Simulation summary

[r2SCAN] orthorhombic Y4O4S3 in Amm2: electron Fröhlich coupling constant = 1.78, e⁻ polaron binding energy = 88 meV, polaron mass for electrons = 0.64 m_e, hole Fröhlich coupling constant = 2.27, polaron binding energy Ep (holes) = 110 meV, polaron-renormalised hole mass = 1.6 m_e